Simulation summary

Calculations on the initial uptake of dichlorobis(cyclopentadienyl)hafnium with no inhibitor on bare cubic TaN(100), distorted versus amorphous SiO2 with 4.1 OH per nm² (precursor at 10 Pa) with transition-state theory on rev-vdW-DF2//r²SCAN+rVV10 (no better than guessing on published processes) (remark: this method missed its lab check on sticking probabilities; first steps on ideal surfaces, not a film's selectivity; one patch of a glass that a learned potential made; the reference surface relaxed to a lower form; the slab has a lower form; this approach missed its lab check on selectivity; uptake on SiO2 may be too low; uptake on TaN(100) may be too high) yield a log10 of the uptake rate on TaN(100) over that on SiO₂ at 150 °C of 3.9, a log10 of the uptake rate on TaN(100) over that on SiO₂ at 250 °C of 4.5 and a log10 of the uptake rate on TaN(100) over that on SiO₂ at 350 °C of 4.9.